Q: What does PBE0-D3(BJ)/SMD//B3LYP-D4 give for the aqueous cleavage of the Si-O bond of Si(OSiH3)(OH)2-OSiH3 (a cluster model of SiO2) by H3PO4 (no further explicit waters, etchant at 1 mol/L, associative path) (remark: this method missed its lab check; in ωB97M-V/SMD it lies below a neighboring minimum, so is no barrier from that side)?
A: The G(TS2) − G(separated reactants) for the Si–O bond-breaking step at 25 °C is 62.9 kJ/mol.

Q: What does ωB97M-V/C-PCM//B3LYP-D4 give for the Si–N bond-breaking step in the wet etching of SiCN (modeled by the Si(CH3)(OH)2-NHSiH3 cluster) by aqueous HF with HCl (associative route in 1 M pre-associated etchant with 3 extra explicit solvent waters) (remark: this method missed its lab check; in ωB97M-V/SMD it lies below a neighboring minimum, so is no barrier from that side)?
A: The G(TS2) − G(separated reactants) for the Si–N bond-breaking step at 25 °C is -14.1 kJ/mol.

Task: estimate the ωB97M-V/C-PCM//B3LYP-D4 result for Si–Ge bond cleavage in SiH2(GeH3)-GeH3 (a cluster model of SiGe) by HF together with H3O⁺ in aqueous solution (associative route in 1 M pre-associated etchant with 3 extra explicit solvent waters) (remark: this method missed its lab check; no saddle was found, so a constrained structure stands in for it; in ωB97M-V/SMD it lies below a neighboring minimum, so is no barrier from that side).
Answer: G(TS2) − G(separated reactants) for the Si–Ge bond-breaking step at 25 °C 157.3 kJ/mol

Q: What does r²SCAN-D4/SMD//B3LYP-D4 give for the aqueous cleavage of the Si-O bond of Si(C(CH3)3)(OH)2-OSiH3 (a cluster model of a low-k film or a silane's monolayer) by H3PO4 (3 additional explicit H₂O, etchant at 1 mol L⁻¹, associative reaction path) (remark: this method missed its lab check; in ωB97M-V/SMD it lies below a neighboring minimum, so is no barrier from that side)?
A: The TS2 free energy referenced to the free reactants (H-transfer step, T = 25 °C) is 84.6 kJ/mol and the free energy of the H-transfer transition state TS3 relative to the isolated reactants at 25 °C is 86.0 kJ/mol.

Q: What does PBE0-D3(BJ)/SMD//B3LYP-D4 give for the aqueous cleavage of the Si-C bond of SiF3-CH3 (a cluster model of a low-k organosilicate) by F⁻ (6 further explicit waters, etchant at 1 mol/L, associative path) (remark: this method missed its lab check; in ωB97M-V/SMD it lies below a neighboring minimum, so is no barrier from that side; the vibrations don't confirm a saddle)?
A: The Gibbs free energy of TS2 (Si–O bond formation) relative to the separated reactants at 25 °C is 19.7 kJ/mol.

Q: What does ωB97M-V/SMD//B3LYP-D4 give for the aqueous TaO(OH)2-OTaO(OH)2 + F⁻ reaction (Ta–O cleavage, Ta2O5 cluster model) (extra explicit waters: 2, etchant: 1 M, path: new group binds to the metal first) (remark: this method missed its lab check; in ωB97M-V/SMD it lies below a neighboring minimum, so is no barrier from that side; includes the metal's uptake of water; the metal may hold too few waters; forms with a further bridge, which can be much lower, were left out)?
A: The G(TS2) − G(separated reactants) for the Ta–O bond-breaking step at 25 °C is -55.4 kJ/mol.

Task: estimate the LC-ωPBE-D3(BJ)/SMD//B3LYP-D4 result for the hydrolysis of the Si–Br bond in Si(SiH3)3–Br (a cluster model of halogen-etched silicon) in aqueous solution (pure water, 4 explicit water molecules added, via the associative pathway) (remark: this method missed its lab check; in ωB97M-V/SMD it lies below a neighboring minimum, so is no barrier from that side).
Answer: ΔG_TS2 (Si-Br breaking + H transfer, T = 25 °C, relative to the free reactants) 11.8 kJ/mol

Q: What does ωB97M-V/C-PCM//B3LYP-D4 give for Si–Ge bond cleavage in Si(GeH3)(OH)2-GeH3 (a cluster model of SiGe) by OH⁻ in aqueous solution (2 additional explicit H₂O, etchant at 1 mol L⁻¹, associative reaction path) (remark: this method missed its lab check; in ωB97M-V/SMD it lies below a neighboring minimum, so is no barrier from that side)?
A: The G(TS2) − G(separated reactants) for the Si–Ge bond-breaking step at 25 °C is -28.3 kJ/mol.

Task: estimate the ωB97M-V/SMD//B3LYP-D4 result for the aqueous cleavage of the Si-N bond of Si(SiH3)3-NHSiH3 (a cluster model of silicon-rich nitride) by HF with H3O⁺ (associative route in 1 M pre-associated etchant with 3 extra explicit solvent waters) (remark: this method missed its lab check; no saddle was found, so a constrained structure stands in for it).
Answer: G(TS2) − G(separated reactants) for the Si–N bond-breaking step at 25 °C 3.3 kJ/mol

Q: What does LC-ωPBE-D3(BJ)/SMD//B3LYP-D4 give for the aqueous cleavage of the Si-O bond of SiH(SiH3)2-OH (a cluster model of silicon) by water (helped by H3PO4) (3 additional explicit H₂O, etchant at 1 mol L⁻¹, associative reaction path) (remark: this method missed its lab check; in ωB97M-V/SMD it lies below a neighboring minimum, so is no barrier from that side)?
A: The ΔG_TS2 (Si-O breaking + H transfer, T = 25 °C, relative to the free reactants) is 56.4 kJ/mol.

Task: estimate the LC-ωPBE-D3(BJ)/SMD//B3LYP-D4 result for the H3PO4-promoted hydrolytic cleavage of the Si(NH2)2-NH bond (Si–N) in cyclic Si(NH2)2NH(SiH2NH) (a cluster model for silicon nitride) in water (3 additional explicit H₂O, etchant at 1 mol L⁻¹, associative reaction path) (remark: this method missed its lab check; in ωB97M-V/SMD it lies below a neighboring minimum, so is no barrier from that side).
Answer: TS2 free energy referenced to the free reactants (H-transfer step, T = 25 °C) -15.2 kJ/mol, ΔG_TS4 relative to the sum of the isolated reactants (H transfer, T = 25 °C) -70.2 kJ/mol and ΔG(TS5) vs. separated reactants (H transfer, 25 °C) -90.2 kJ/mol

Q: What does r²SCAN-D4/SMD//B3LYP-D4 give for the aqueous oxidation of the In-As bond of In(OH)2(H2O)-AsH2 (a cluster model of InAs) by Cl2 (3 further explicit waters, etchant at 1 mol/L, multistep oxidation) (remark: this method missed its lab check; no saddle was found, so a constrained structure stands in for it; includes the metal's uptake of water; the metal may hold too few waters)?
A: The Gibbs free energy of TS2 (As–O bond formation) relative to the separated reactants at 25 °C is -251.3 kJ/mol and the ΔG(separated reactants → In-As cleavage TS3) at 25 °C is -250.4 kJ/mol.

Q: What does LC-ωPBE-D3(BJ)/SMD//B3LYP-D4 give for the aqueous cleavage of the Si-N bond of Si(OSiH3)3-NHSiH3 (a cluster model of silicon oxynitride) by water (helped by NH3) (3 further explicit waters, etchant at 1 mol/L, associative path) (remark: this method missed its lab check; in ωB97M-V/SMD it lies below a neighboring minimum, so is no barrier from that side)?
A: The TS2 free energy referenced to the free reactants (H-transfer step, T = 25 °C) is 45.7 kJ/mol.

Q: What does ωB97M-V/C-PCM//B3LYP-D4 give for HO2⁻ attack on the Ti-N bond of Ti(OH)3-NHTi(OH)3 in water, with the O-O bond of HO2⁻ kept intact (cluster model of an oxidised Ti nitride surface) (extra explicit waters: 3, etchant: 1 M, path: new group binds to the metal first) (remark: this method missed its lab check; in ωB97M-V/SMD it lies below a neighboring minimum, so is no barrier from that side; includes the metal's uptake of water; the metal may hold too few waters; forms with a further bridge, which can be much lower, were left out)?
A: The TS2 free energy referenced to the free reactants (H-transfer step, T = 25 °C) is -89.0 kJ/mol.

Task: estimate the ωB97M-V/C-PCM//B3LYP-D4 result for cleavage of the Si–O bond of a Si(OH)2-O unit in the ring cluster Si(OH)2O(SiH2O)3 (modelling SiO2) by H3PO4 in the presence of H3O⁺ in aqueous solution (associative route in 1 M pre-associated etchant with 3 extra explicit solvent waters) (remark: this method missed its lab check; in ωB97M-V/SMD it lies below a neighboring minimum, so is no barrier from that side).
Answer: TS2 free energy referenced to the free reactants (H-transfer step, T = 25 °C) 75.7 kJ/mol

Q: What does ωB97M-V/C-PCM//B3LYP-D4 give for the aqueous cleavage of the Si-Ge bond of SiH-Ge at a corner of a ten-atom cage cut from silicon and capped with H, as on a (111) face, with Si elsewhere (a cluster model of SiGe) by water (pure water, 3 explicit water molecules added, via the associative pathway) (remark: this method missed its lab check; no saddle was found, so a constrained structure stands in for it)?
A: The G(TS2) − G(separated reactants) for the Si–Ge bond-breaking step at 25 °C is 132.4 kJ/mol.

Task: estimate the r²SCAN-D4/SMD//B3LYP-D4 result for Ge–N bond scission by HCl(aq) in the GeF3-NH2 cluster model of an oxidized Ge nitride surface (associative route in 1 M pre-associated etchant with 3 extra explicit solvent waters) (remark: this method missed its lab check; in ωB97M-V/SMD it lies below a neighboring minimum, so is no barrier from that side).
Answer: TS2 free energy referenced to the free reactants (H-transfer step, T = 25 °C) -34.0 kJ/mol

Task: estimate the PBE0-D3(BJ)/SMD//B3LYP-D4 result for the reaction of NH2O⁻ with GeH2(GeH3)-H (a germanium cluster model) in water that breaks the Ge–H bond (3 additional explicit H₂O, etchant at 1 mol L⁻¹, associative reaction path) (remark: this method missed its lab check; no saddle was found, so a constrained structure stands in for it).
Answer: G(TS2) − G(separated reactants) for the Ge–H bond-breaking step at 25 °C 123.2 kJ/mol

Task: estimate the ωB97M-V/SMD//B3LYP-D4 result for the aqueous cleavage of the Si-Ge bond of SiH2(OH)-Ge(SiH3)3 (a cluster model of SiGe) by F⁻ (3 further explicit waters, etchant at 1 mol/L, associative path) (remark: this method missed its lab check; no saddle was found, so a constrained structure stands in for it; in ωB97M-V/SMD it lies below a neighboring minimum, so is no barrier from that side).
Answer: G(TS2) − G(separated reactants) for the Si–Ge bond-breaking step at 25 °C 16.6 kJ/mol

Q: What does ωB97M-V/SMD//B3LYP-D4 give for acid hydrolysis of the Ge–N bond by aqueous H3O⁺ in the GeF3-NH2 cluster model of an oxidized germanium nitride surface (3 additional explicit H₂O, etchant at 1 mol L⁻¹, associative reaction path) (remark: this method missed its lab check; in ωB97M-V/SMD it lies below a neighboring minimum, so is no barrier from that side)?
A: The TS2 free energy referenced to the free reactants (H-transfer step, T = 25 °C) is 8.2 kJ/mol.

Task: estimate the ωB97M-V/SMD//B3LYP-D4 result for the aqueous cleavage of the Ge-Ge bond of Ge(OGeH3)3-GeH3 (a cluster model of germanium under its native oxide) by HF2⁻ (3 further explicit waters, etchant at 1 mol/L, associative path) (remark: this method missed its lab check; no saddle was found, so a constrained structure stands in for it).
Answer: ΔG(separated reactants → TS2) for Ge–Ge bond cleavage at 25 °C 138.9 kJ/mol

Q: What does PBE0-D3(BJ)/SMD//B3LYP-D4 give for Si-Si bond cleavage in SiH(SiH3)2-SiH3 (a cluster model of silicon) by HF2⁻ in aqueous solution (6 additional explicit H₂O, etchant at 1 mol L⁻¹, associative reaction path) (remark: this method missed its lab check; no saddle was found, so a constrained structure stands in for it)?
A: The ΔG(separated reactants → TS2) for Si–Si bond cleavage at 25 °C is 139.5 kJ/mol.

Task: estimate the PBE0-D3(BJ)/SMD//B3LYP-D4 result for acidic Si–C hydrolysis (cluster: Si(OH)3-CH3, model for: low-k SiCOH, etchant: aq. H3O⁺) (1 further explicit water, etchant at 1 mol/L, dissociative path) (remark: this method missed its lab check; in ωB97M-V/SMD it lies below a neighboring minimum, so is no barrier from that side; with so few waters the separated reactants lie too high, so the etchant seems too reactive).
Answer: TS2 free energy referenced to the free reactants (H-transfer step, T = 25 °C) 130.0 kJ/mol

Q: What does PBE0-D3(BJ)/SMD//B3LYP-D4 give for the neutral aqueous hydrolysis of Si(OH)3-F at the Si–F bond (pure water, 4 explicit water molecules added, via the associative pathway) (remark: this method missed its lab check; in ωB97M-V/SMD it lies below a neighboring minimum, so is no barrier from that side)?
A: The TS2 free energy referenced to the free reactants (H-transfer step, T = 25 °C) is 35.9 kJ/mol.